| Crystal | Space group | Functional | Result | expt. |
|---|---|---|---|---|
| SnV₁₆S₂₄ | P1̄, no. 2 | r2SCAN | Wulff-shape surface energy Σγ_hkl A_hkl/ΣA_hkl 0.27 J/m2; dominant facet family's share of the equilibrium crystal shape (ECS) area 69 %; Wulff shape flatness 3.69; elongation of the equilibrium crystal habit 1.6; Wulff crystal sphericity 0.61; E_form (5 nm NP) -1.146 eV per atom | - |
| Cs₃Cu₃P₂ | R3̄m, no. 166 | r2SCAN | shear modulus 8 GPa; E-modulus 22 GPa | - |
| Nb₅Ge₃ | I4/mcm, no. 140 | r2SCAN | crystallographic density D_x 8.43 g/cm3; energy relative to competing phases -38 meV/atom; cohesive energy 6.03 eV per atom; electronic density of states at the Fermi level N(E_F) 0.41 per eV per atom | density 8.55 g/cm³ (W5Si3 type, X-ray density) |
| MgSiN2 | Pmc21 | r2SCAN | total magnetic moment per atom 0.00 μB per atom | - |
| Ti4MoB2HTe | I4/mcm | r2SCAN | bulk elastic modulus 180 GPa | - |
| NiCuH(001) surface | P4/mmm, no. 123 | the study of adsorption in HSE06+D4 (starting from r2SCAN's structures) | HSE06+D4 adsorption energy of hydrogen -0.41 eV | - |
| MoO₃-II | P2₁/m, no. 11 | r2SCAN+rVV10 | crystallographic density D_x 4.84 g/cm3; energy relative to competing phases 25 meV/atom; cohesive energy 5.68 eV per atom | MoO3 (orthorhombic, Pnma): density 4.69 g/cm³, cohesive energy 2136 kJ/mol (atomization energy at 0 K) |
| Rb₇Ga(BF₄)Br₇ | R3m, no. 160 | r2SCAN+rVV10 | bulk elastic modulus 15 GPa | - |
| ThP2 | Pnma | r2SCAN | shear modulus 58 GPa; E-modulus 147 GPa | - |
| MgBe₃Te₄ | I4̄2m, no. 121 | r2SCAN | shear modulus 30 GPa; E-modulus 75 GPa | - |
| Zr₃Si₂S | Pmmn, no. 59 | r2SCAN | atomic volume 17.7 Å³ per atom | - |
| HfTiC | F4̄3m, no. 216 | r2SCAN | bulk elastic modulus 145 GPa | - |